- B2 YAg (100) on top of wurtzite-derived Mg2PN3 (100): r2SCAN+rVV10 with HSE06 band edges (remark: this method failed a lab check: a barrier's change between two metals on one substrate) n-type barrier height 2.26 eV, p-type barrier height 2.89 eV
- AlN (0001) with a Mg overlayer: r2SCAN with HSE06 band edges (remark: this method failed its lab check) n-type barrier height 2.18 eV, p-type barrier height 3.43 eV; vs lab value: Mg on AlN: Schottky barrier for electrons 1.64 eV (film, counter-electrode)
- AlGaN2 (0001) with a VCoSi overlayer: r2SCAN with HSE06 band edges (remark: this method failed its lab check) n-type barrier height 1.58 eV, p-type barrier height 2.61 eV
- CuZn (110) coating on scheelite-type SrMoO4 (001): r2SCAN+rVV10 with HSE06 band edges n-type barrier height 0.81 eV
- InP (100) with a PtCoO2 overlayer: r2SCAN with HSE06 band edges (remark: this method failed its lab check) n-type barrier height 0.37 eV, p-type barrier height 0.96 eV
- SiGe (100) with a PtSn4 overlayer: r2SCAN with HSE06 band edges (remark: this method failed its lab check) n-type barrier height 0.91 eV, p-type barrier height 0.13 eV
- Ni3Sn4 on AlP(001): r2SCAN with HSE06 band edges (remark: this method failed its lab check) n-type barrier height 0.90 eV, p-type barrier height 1.35 eV
- Si (110) with a VSi2 overlayer, with Pd segregation: r2SCAN with HSE06 band edges (remark: this method failed its lab check) n-type barrier height 0.49 eV, p-type barrier height 0.63 eV
- ErSi on Si(001), with segregated Al: r2SCAN with HSE06 band edges (remark: this method failed its lab check; 4f levels left out) n-type barrier height 0.54 eV, p-type barrier height 0.58 eV
- cubic LaPb3 (100) on top of trigonal BaSb2O6 (10-12): r2SCAN+rVV10 with HSE06 band edges (remark: this method failed a lab check: a barrier's change between two metals on one substrate) n-type barrier height 0.30 eV, p-type barrier height 4.57 eV
- tetragonal TiAl (110) on top of monoclinic Al2O3 (100): r2SCAN+rVV10 with HSE06 band edges (remark: this method failed a lab check: a barrier's change between two metals on one substrate) n-type barrier height 1.63 eV, p-type barrier height 5.01 eV
- cubic CoSi (110) on top of orthorhombic MoO3 (100): r2SCAN+rVV10 with HSE06 band edges (remark: this method failed a lab check: a barrier's change between two metals on one substrate) n-type barrier height 0.18 eV, p-type barrier height 3.02 eV